* initially unpassivated copper (110) surface with oxygen adsorbed to an areal density of 2.8 atoms/nm², 0.72 nm² supercell: r2SCAN+rVV10 (remark: a rebuilt layer, which a real surface needn't reach; from a provisional projection) ⟨ICOHP⟩ of intact Cu–Cu back bonds, before modification, surface Cu sites taking up 1 added O -0.93 eV, final-state average ICOHP of the unbroken back bonds to Cu of surface Cu atoms having 1 added O neighbours -0.83 eV